hexagonal HfMnGe [P-62m], transition: Curie
functional: DFT (r2SCAN)
magnetic disordering energy: 200 meV per spin
fraction of the local moment magnitude retained in the spin-disordered state: 97 %
pressure change ΔP induced by magnetic disorder: -0.5 GPa

tetragonal MnCoGa [I4mm], transition: Curie
functional: DFT (r2SCAN)
magnetic disordering energy: 204 meV per spin
fraction of the local moment magnitude retained in the spin-disordered state: 95 %
pressure change ΔP induced by magnetic disorder: 0.7 GPa

MAB phase Mn2AlB2, transition: Néel
functional: DFT (r2SCAN)
magnetic disordering energy: 141 meV per spin
fraction of the local moment magnitude retained in the spin-disordered state: 91 %
pressure change ΔP induced by magnetic disorder: -1.6 GPa